First-principles data

The reaction [C2H3O2]* + HfCp(OMe)3 → OMe* + [C2H3O2]Hf(C5H5)(OMe)2 (HfCp(OMe)3 = (cyclopentadienyl)trimethoxohafnium) at a full inhibitor layer of acetic acid (bound by AcOH + NH2* → C2H3O2* + NH3; 4.3 per nm²) on a-Si3N4 surface bearing 4.3 NH2 groups and 4.3 NH groups per nm² (A = 1.16 nm², P = 10 Pa) was studied in transition-state theory on r2SCAN+rVV10 (remark: not checked against measurements; a higher saddle may lie on the way; from a constrained structure, not a true saddle; its edge-sharing tetrahedra may be unusually reactive; one patch of a glass that a learned potential made; the by-product is still bonded; the slab has a lower form; with estimated vibrations), where its log10 of the net rate per site in s⁻¹, ignoring competing reactions (150 °C) equals -14.3, its log10 of the net rate per site in s⁻¹, ignoring competing reactions (250 °C) equals -12.9 and its log10 of the net rate per site in s⁻¹, ignoring competing reactions (350 °C) equals -12.0.
The reaction AsH3 → AsH2* + H* on non-crystalline HfO2 with 6.7 surface OH groups per square nanometer (A = 1.19 nm², P = 10 Pa) was studied in transition-state theory on ωB97M-V//r2SCAN+rVV10 (remark: r2SCAN+rVV10 missed its lab check on sticking probabilities; one patch of a glass that a learned potential made; the product can fall back, so it assumes a further step that takes 1 s; with estimated vibrations), where its log10 of the net rate per site in s⁻¹, ignoring competing reactions (150 °C) equals -29.0, its log10 of the net rate per site in s⁻¹, ignoring competing reactions (250 °C) equals -25.8, its log10 of the net rate per site in s⁻¹, ignoring competing reactions (350 °C) equals -23.5 and its log10 of the net rate per site in s⁻¹, ignoring competing reactions (450 °C) equals -21.9.
The reaction O-H* + Hf(MeCp)2Me(OMe) → O-Hf(MeCp)2Me* + MeOH (Hf(MeCp)2Me(OMe) = methoxo(methyl)bis(methylcyclopentadienyl)hafnium) at a full inhibitor layer of trimethoxy(propyl)silane (bound by Si(nPr)(OMe)3 + H* → SiC5H13O2* + CH4O; 2.8 per nm²), less one molecule per cell, on non-crystalline SiO2 with 4.1 surface OH groups per square nanometer (A = 1.45 nm², P = 10 Pa) was studied in transition-state theory on rev-vdW-DF2//r2SCAN+rVV10 (remark: not checked against measurements; a spectator ligand has slipped on or left its metal; one patch of a glass that a learned potential made; the slab has a lower form; with estimated vibrations), where its log10 of the net rate per site in s⁻¹, ignoring competing reactions (150 °C) equals -7.5, its log10 of the net rate per site in s⁻¹, ignoring competing reactions (250 °C) equals -7.0 and its log10 of the net rate per site in s⁻¹, ignoring competing reactions (350 °C) equals -6.6.
Within transition-state theory on rev-vdW-DF2//r2SCAN+rVV10, the reaction [C4H9S]* + Ru(tmm)(CO)3 → [C4H9S]Ru(tmm)(CO)2* + CO (Ru(tmm)(CO)3 = tricarbonyl(trimethylenemethane)ruthenium) at a full inhibitor layer of butanethiol (bound by BuSH + OH* → C4H9S* + H2O; 3.1 per nm²), less one molecule per cell, on amorphous Ta2O5 with 4.7 OH per nm² (1.27 nm² cell, gas at 10 Pa) (remark: not checked against measurements; an unconfirmed saddle; one patch of a glass that a learned potential made; the slab has a lower form; with estimated vibrations) is found to have a log10 of the net rate per site in s⁻¹, ignoring competing reactions (150 °C) of -15.3, a log10 of the net rate per site in s⁻¹, ignoring competing reactions (250 °C) of -12.7 and a log10 of the net rate per site in s⁻¹, ignoring competing reactions (350 °C) of -10.8.
The reaction O-[C3H9Si]* + WCl5 → O-WCl4* + [C3H9Si]Cl at a full inhibitor layer of (dimethylamino)trimethylsilane (bound by SiMe3(NMe2) + H* → SiC3H9* + C2H7N; 2.7 per nm²) on non-crystalline Al2O3 with 7.2 surface OH groups per square nanometer (A = 1.11 nm², P = 10 Pa) was studied in transition-state theory on optB88-vdW//r2SCAN+rVV10 (remark: not checked against measurements; one patch of a glass that a learned potential made; the slab has a lower form; with estimated vibrations), where its log10 of the net rate per site in s⁻¹, ignoring competing reactions (250 °C) equals -7.2, its log10 of the net rate per site in s⁻¹, ignoring competing reactions (400 °C) equals -6.0 and its log10 of the net rate per site in s⁻¹, ignoring competing reactions (550 °C) equals -5.2.
Within transition-state theory on rev-vdW-DF2//r2SCAN+rVV10, the reaction HfCp(OMe)3 → Hf(C5H5)(OMe)2* + OMe* (HfCp(OMe)3 = (cyclopentadienyl)trimethoxohafnium) at a full inhibitor layer of butanethiol (bound by BuSH → C4H9S* + ½ H2; 5.7 per nm²) on Ru(0001) (clean surface) (A = 1.57 nm², P = 10 Pa) (remark: not checked against measurements; a structure isn't fully relaxed; from a constrained structure, not a true saddle; the final products' energy is unknown; with estimated vibrations) is found to have a log10 of the net rate per site in s⁻¹, ignoring competing reactions (150 °C) of -82.6, a log10 of the net rate per site in s⁻¹, ignoring competing reactions (250 °C) of -67.8 and a log10 of the net rate per site in s⁻¹, ignoring competing reactions (350 °C) of -57.8.
Within transition-state theory on r2SCAN+rVV10, the reaction Hf(OtBu)4 → C16H35HfO4* + H* (by C-H scission; Hf(OtBu)4 = tetrakis(tert-butoxo)hafnium) at a full inhibitor layer of bis(dimethylamino)dimethylsilane (bound by SiMe2(NMe2)2 → SiC4H12N* + C2H6N*; 1.3 per nm²) on W(110) (clean surface) (A = 1.48 nm², P = 10 Pa) (remark: not checked against measurements; assumes that the H is carried off; the inhibitors move aside, over an unknown barrier; with estimated vibrations) is found to have a log10 of the net rate per site in s⁻¹, ignoring competing reactions (150 °C) of -12.5, a log10 of the net rate per site in s⁻¹, ignoring competing reactions (250 °C) of -11.5 and a log10 of the net rate per site in s⁻¹, ignoring competing reactions (350 °C) of -10.8.
Within transition-state theory on ωB97M-V//r2SCAN+rVV10, the reaction Si-H* + Ru(dmbd)(CO)3 → Si-Ru(CO)3(dmbd·H)* (Ru(dmbd)(CO)3 = tricarbonyl(2,3-dimethylbutadiene)ruthenium) on 2×1-reconstructed Si(100) with both atoms of each dimer terminated by one H apiece (A = 1.18 nm², P = 10 Pa) (remark: r2SCAN+rVV10 missed its lab check on sticking probabilities; the product can fall back, so it assumes a further step that takes 1 s; the saddle may be that of another motion) is found to have a log10 of the net rate per site in s⁻¹, ignoring competing reactions (150 °C) of -13.0, a log10 of the net rate per site in s⁻¹, ignoring competing reactions (250 °C) of -11.1, a log10 of the net rate per site in s⁻¹, ignoring competing reactions (350 °C) of -11.2 and a log10 of the net rate per site in s⁻¹, ignoring competing reactions (450 °C) of -11.5.